At the transition-state theory on r²SCAN+rVV10 (no better than guessing on published processes) level, the initial uptake of MoO2Cl2 with no inhibitor on pair of bare Cu(110) and, as its reference, amorphous HfO2 with 6.7 OH/nm² (precursor at 10 Pa) (remark: this method missed its lab check on sticking probabilities; first steps on ideal surfaces, not a film's selectivity; one patch of a glass that a learned potential made; this approach missed its lab check on selectivity; uptake on Cu(110) may be too high) shows a log10[uptake rate on Cu(110) / uptake rate on HfO2] at 250 °C of 0.0, a log10[uptake rate on Cu(110) / uptake rate on HfO2] at 400 °C of 0.0 and a log10[uptake rate on Cu(110) / uptake rate on HfO2] at 550 °C of 0.0.